Computed values

| formula | symmetry | theory | remark | result |
|---|---|---|---|---|
| VWN₂ | P-6 | DFT-LDA | doubtful: it includes the strain energy of another functional's geometry | ΔEf -1.37 eV/atom |
| ZnCu₂Br₄ | I-42m | MACE-MPA-0+D3(BJ) (machine-learned potential) | - | B0 23 GPa |
| Al₃BAs₄ | Amm2 | HSE12s | - | average volume per atom 20.3 Å³/atom |
| Cs3AuC4N4 | R3c | r2SCAN+SOC | doubtful | directional harmonic mean hole mass ⟨1/mh*⟩⁻¹ 4.863 m0 |